DFT results

rhombohedral PbSb$_2$Te$_4$ [R$\bar{3}$m, #166], temperature: 900; scattering in proportion to the density of states in r2SCAN with spin-orbit coupling; undoped Seebeck coefficient at 900 K (scattering rate proportional to the DOS): -51 μV/K
triclinic Na$_3$Si$_3$N$_5$ [P$\bar{1}$, #2]; r2SCAN, Reuss's bound at 300 K; r2SCAN Reuss-averaged bulk modulus at 300 K: 109.0 GPa
triclinic Sc$_2$Zr$_5$O$_{13}$ [P1, #1]; DFT (r2SCAN); shear modulus: 97 GPa; modulus of elasticity in tension: 252 GPa
tetragonal Mg$_5$Te$_4$S [I$\bar{4}$, #82], temperature: 600, bands: hse06, carriers: electrons, doping: 19; strained cells' stresses (r2SCAN+rVV10); longitudinal (P-wave) modulus fed into AMSET: 61 GPa
tetragonal Y$_2$BiO$_2$ [I4/mmm, #139]; DFT (r2SCAN); width of the transparency window above the lowest plasmon: 0.40 eV; hyperbolic bandwidth: 1.96 eV; C*: 47; L*: 69; color coordinate a*: 28; CIE b*: 38
ternary skutterudite Ge$_3$Ir$_2$S$_3$ [R$\bar{3}$, #148]; r2SCAN+rVV10; lowest optical phonon frequency ω$_{opt}$(Γ): 84 cm-1; maximum zone-center phonon frequency with LO-TO splitting: 391 cm-1; mean wavenumber of the polar vibrational modes: 187 cm-1
rhombohedral CaHf(BO$_3$)$_2$ [R$\bar{3}$, #148], gap: HSE06, wavelength: 589, thickness: 500; r2SCAN with independent particles and HSE06's gap; polarization-dependent absorption edge shift: 0.15 eV; absorption coefficient at 589 nm: 0.00 per μm; theoretical maximum solar cell efficiency for a film 500 nm thick: 0.0 %; electronic contribution to the relative permittivity at the independent-particle level: 3.07; ν$_d$: 60.7
tetragonal CoPt$_8$ (110) surface [I4/mmm, #139]; DFT (r2SCAN); surface energy: 1.99 J/m^2
tetragonal SrCu$_2$S$_2$ (110) surface [I4$_1$/amd, #141]; DFT (r2SCAN); surface energy: 0.47 J/m^2
tetragonal MgZn$_4$S$_5$ [I$\bar{4}$, #82]; DFT (r2SCAN); shear modulus: 32 GPa; modulus of elasticity in tension: 83 GPa
monoclinic SrTcN$_3$ [C2/c, #15]; r2SCAN, without spin-orbit coupling, over all directions; effective mass of electrons: 3.40 mₑ
Ni4InSb [Cmcm]; r2SCAN+rVV10; volume: 13.9 Å3/atom
monoclinic Sr$_4$Ta$_{25}$O$_{40}$ (100) surface [P2/m, #10]; DFT (r2SCAN); surface energy: 1.05 J/m^2
cubic Y$_3$Cu$_3$Sb$_4$ [I$\bar{4}$3d, #220]; r2SCAN0; magnetic moment: 0.00 Bohr magnetons per atom
orthorhombic LiSr$_3$Tl [Cmcm, #63]; DFT (r2SCAN) (remark: the magnetic order is undecided); max. atomic moment: 0.10 Bohr magnetons; μ$_{0M}$: 0.00 T; absolute spin polarisation at the Fermi level: 18 %; magnetic energy difference ΔE = E$_{other}$ − E$_{FM}$ (lowest-energy other order): 1 meV per magnetic atom
chalcopyrite copper aluminium ditelluride; DFT (r2SCAN); κ$_L$ along the highest-κ direction at 300 K (r2SCAN, BTE): 9.92 W/m-K
orthorhombic Ba$_4$PtZn$_3$ [Pmm2, #25]; DFT (r2SCAN); calculated VBM–CBM gap: 0.00 eV
trigonal SrCaSi$_4$ [P$\bar{3}$m1, #164]; DFT (r2SCAN); transport spin polarization (negative if minority spins dominate): 0.00 %; minimum plasma energy ħω_p over all directions: 2.33 eV; largest principal plasma frequency: 3.14 eV; resistivity × mean free path (ρλ): 41.1 10⁻¹⁶ Ω m²; resistivity times electron mean free path along the axis where the product is smallest: 34.7 10⁻¹⁶ Ω m²; resistivity times electron mean free path along the axis where the product is largest: 65.0 10⁻¹⁶ Ω m²
tetragonal Ag$_2$BeSiSe$_4$ [I$\bar{4}$, #82]; r2SCAN+rVV10; calculated VBM–CBM gap: 1.90 eV
monoclinic ZrHSe [Cm, #8]; r2SCAN+rVV10; volume: 14.9 Å3/atom
trigonal Cs$_3$Tl(SO$_4$)$_2$ [P$\bar{3}$m1, #164]; HISS; calculated E$_g$ (HISS): 6.45 eV; calculated E$_g$^dir − E$_g$ (HISS): 0.38 eV
orthorhombic Hf$_2$ZnN [Cmcm, #63]; the Boltzmann equation for a metal (on r2SCAN's electron-phonon coupling, with PBEsol's spin-orbit correction); r2SCAN electron mean free path at 300 K, including any spin-orbit correction: 3.6 nm; ρ$_{ph}$(300 K) from r2SCAN with any SOC correction: 65.40 μΩ-cm; 300 K resistivity of 8-nm-wide square nanowires from r2SCAN, corrected for spin-orbit interaction where applicable: 50.2 μΩ-cm; τ$_{Drude}$ (300 K, r2SCAN, SOC-corrected where applicable): 6.6 fs; resistivity anisotropy ρ$_{max}$/ρ$_{min}$ (r2SCAN, with any spin-orbit correction): 2.26; minimum over directions of the phonon-limited resistivity ρ at 300 K (r2SCAN, with SOC correction if any): 42.13 μΩ-cm
monoclinic hafnium triselenide (HfSe$_3$) [P2$_1$/m, #11]; r2SCAN+rVV10; volume: 23.6 Å3/atom
monoclinic tungstia (WO$_3$) [P2$_1$/c, #14]; a fit to the RPA's screening (on r2SCAN's bands); range-separation parameter: 1.33 Å⁻¹